When monoclinic ZrWO5 (space group No. 5) (C2 order) is calculated with GGA-PBE (remark: doubtful), the effective mass of electrons is 0.48 mₑ.
When AgLiTa2O6 (space group Cmmm) (at 6 GPa) is calculated with GGA-PBE, the effective mass of electrons is 0.41 mₑ.
We ran GGA-PBEsol on monoclinic Li4YTaO6 (space group No. 5) (+2.4% uniaxial strain along [100]) and found that its effective mass of electrons is 0.83 mₑ.
When a sheet of SnSe (-1% biaxial strain in its plane) is calculated with GGA-PBEsol (remark: doubtful), the effective mass of electrons is 0.12 mₑ.
When tetragonal LiAlO2 (space group No. 92) is calculated with GGA-PBEsol, the effective mass of electrons is 0.47 mₑ.
We ran AM05 on Na3InF6 (space group Fm-3m) and found that its effective mass of electrons is 0.57 mₑ.
When rhombohedral KNbO3 (space group R3m) (+1.6% biaxial strain in the (0001) plane) is calculated with WC, the effective mass of electrons is 1.32 mₑ.
We ran GGA-PBE on Ta2O5 (space group Cmmm) (remark: doubtful) and found that its effective mass of electrons is 0.41 mₑ.
We ran r²SCAN on trigonal SnGeTi2O8 (space group No. 143) (at 1.5 GPa) and found that its effective mass of electrons is 1.49 mₑ.
When orthorhombic Ga8P3As5 (space group No. 38) is calculated with GGA-PBEsol, the effective mass of electrons is 0.06 mₑ.
When tetragonal SeI2 (space group No. 136) is calculated with r²SCAN+D3(BJ), the effective mass of electrons is 0.50 mₑ.
We ran GGA-PBEsol on hexagonal TiSiC2 (space group No. 186) and found that its effective mass of electrons is 0.36 mₑ.
When rhombohedral NiBrI (space group No. 160) is calculated with vdW-DF-C09 (remark: doubtful: the gap is so narrow that the bands may be inverted), the effective mass of electrons is 1.80 mₑ.
When rhombohedral SnSc2Te4 (space group No. 166) (on the lattice of GeSc2Te4) is calculated with r²SCAN+rVV10 (remark: doubtful: the gap is so narrow that the bands may be inverted), the effective mass of electrons is 0.84 mₑ.
We ran GGA-PBE on Sc5In2N7 (space group R-3m) (+1.5% biaxial strain in the (0001) plane) and found that its effective mass of electrons is 0.52 mₑ.
We ran GLLB-SC on orthorhombic BaTeSe (space group No. 69) and found that its effective mass of electrons is 0.41 mₑ.
When Ba2ScGaO4F2 (space group I4/mmm) is calculated with DFT-LDA, the effective mass of electrons is 0.49 mₑ.
When YSc4GaN6 (space group Cm) (on the lattice of YSc4InN6) is calculated with r²SCAN, the effective mass of electrons is 0.34 mₑ.
When orthorhombic TiSiO4 (space group No. 65) is calculated with SCAN, the effective mass of electrons is 0.91 mₑ.
When orthorhombic BaSrHf2O6 (space group No. 44) (at 20 GPa) is calculated with GGA-PBEsol, the effective mass of electrons is 0.59 mₑ.
We ran GGA-PBEsol on monoclinic Ga3Al2BN6 (space group No. 8) (at 2 GPa) and found that its effective mass of electrons is 0.28 mₑ.
When monoclinic InGa2AlSe6 (space group No. 8) is calculated with GGA-PBEsol, the effective mass of electrons is 0.17 mₑ.
When trigonal BaSrMg4Sb4 (space group No. 164) is calculated with revPBE, the effective mass of electrons is 0.36 mₑ.
We ran DFT-LDA on monoclinic GeSi5 (space group No. 10) (at 3 GPa) (remark: doubtful) and found that its effective mass of electrons is 0.25 mₑ.